Calculations on lithium metaborate (Ima2) with HSE06 yield a net moment of 0.00 μB/atom.
Calculations on BaLi₅F₇ (P31c) with r2SCAN yield a net moment of 0.00 μB/atom.
With r2SCAN, we obtain for AgF (Pm-3m) a net moment of 0.00 μB/atom.
With r2SCAN+rVV10, we obtain for SnRbSb (P6₃mc) a net moment of 0.00 μB/atom.
Calculations on AlBaSi (P-6m2) with rev-vdW-DF2 yield a net moment of 0.00 μB/atom.
With HSE06+D3, we obtain for bismuth thioiodide (Pnma) a net moment of 0.00 μB/atom.
With r2SCAN+rVV10, we obtain for AuVTi₂ (P4₂/mmc) a net moment of 0.00 μB/atom.
With r2SCAN, we obtain for CsRbNa₂O₄ (P-3m1) a net moment of 0.00 μB/atom.
Calculations on Zn₄RbAsP₂ (R-3m) with r2SCAN yield a net moment of 0.00 μB/atom.
Calculations on BeLaON (I2₁2₁2₁) with r2SCAN yield a net moment of 0.00 μB/atom.
With r2SCAN+rVV10, we obtain for AuBaP (P2₁3) a net moment of 0.00 μB/atom.
Calculations on Hf₂BaS₄ (P2/m) with r2SCAN+rVV10 yield a net moment of 0.00 μB/atom.
With PBEsol, we obtain for PdLaSb (P6₃mc) a net moment of 0.00 μB/atom.
Calculations on platinum(II) sulfate (P4₂/m) with r2SCAN yield a net moment of 0.00 μB/atom.
Calculations on Ir₃Zr₅Sc₂ (P4/mbm) with r2SCAN yield a net moment of 0.00 μB/atom.
With r2SCAN, we obtain for Zn₂Ti (Fd-3m) a net moment of 0.45 μB/atom.
Calculations on LuSCl (Pbcn) with r2SCAN+rVV10 yield a net moment of 0.00 μB/atom.
Calculations on CaPd2Al2 (P4/nmm) with PBEsol yield a net moment of 0.00 μB/atom.
With r2SCAN, we obtain for VLi₃O₃ (R3m) a net moment of 0.00 μB/atom.
With r2SCAN+rVV10, we obtain for NiTl (P6/mmm) a net moment of 0.00 μB/atom.
With PBEsol, we obtain for Pb₂K₂Se₃ (R3) a net moment of 0.00 μB/atom.
With r2SCAN, we obtain for CuThPO (P4/nmm) a net moment of 0.00 μB/atom.
Calculations on Rb2AuRhF6 (Fm-3m) with r2SCAN+rVV10 yield a net moment of 0.00 μB/atom.
Calculations on SrGaGeH (P3m1) with r2SCAN yield a net moment of 0.00 μB/atom.
With r2SCAN+rVV10, we obtain for silicon(II) chloride (Cmcm) a net moment of 0.00 μB/atom.
With rev-vdW-DF2, we obtain for Ga₂MgTe₂ (R-3m) a net moment of 0.00 μB/atom.
Calculations on RhCuRb₂Br₆ (P-3m1) with r2SCAN+rVV10 yield a net moment of 0.00 μB/atom.
Calculations on BiInCs₂H₂ (Imm2) with r2SCAN+rVV10 yield a net moment of 0.00 μB/atom.
With vdW-DF3-opt2, we obtain for MoNbPb₂S₄ (P-6m2) a net moment of 0.00 μB/atom.
Calculations on chalcopyrite copper thiogallate (I-42d) with HSE06+D3 yield a net moment of 0.00 μB/atom.
Calculations on PtRhW (Pnma) with r2SCAN yield a net moment of 0.00 μB/atom.
Calculations on Ba2TcO4(CN) (Cm) with r2SCAN+rVV10 yield a net moment of 0.00 μB/atom.